Calculated properties

AuAlSe2 (space group P42/m), at 300 K by r2SCAN+rVV10 -> cubic force at classical thermal amplitudes (% of harmonic) 21, four-phonon scattering as a percentage of all scattering of heat-carrying phonons 10, tunnelling contribution as a percentage of thermal conductivity 3
ScPtBi (space group F-43m), at 600 K by r²SCAN -> cubic force at classical thermal amplitudes (% of harmonic) 24, four-phonon scattering as a percentage of all scattering of heat-carrying phonons 15, tunnelling contribution as a percentage of thermal conductivity 1
HoAsS (space group No. 62), at 300 K by r²SCAN -> cubic force at classical thermal amplitudes (% of harmonic) 16, four-phonon scattering as a percentage of all scattering of heat-carrying phonons 9, tunnelling contribution as a percentage of thermal conductivity 1
MnSbSe4 (space group P2/m), at 300 K by r2SCAN+rVV10 -> cubic force at classical thermal amplitudes (% of harmonic) 19, four-phonon scattering as a percentage of all scattering of heat-carrying phonons 5, tunnelling contribution as a percentage of thermal conductivity 1